When the band of the O-H stretch of weakly hydrogen-bonded OH bonded to Si (2 modes per cell) at the reacting site after the step O-MoCl4* + SiH4 → O-MoHCl3* + SiH3Cl (earlier: MoCl5 binds at O-H and loses Cl as HCl) on α-cristobalite SiO2(101) with 4.9 single silanols per nm² (1.6 nm² cell) is calculated with r2SCAN+rVV10 (remark: such values missed their lab check in r2SCAN+rVV10; noisy force constants; the product may have lower forms; rough for a hydrogen-bonded group), the anharmonic wavenumber (Morse estimate) is 3539 cm-1.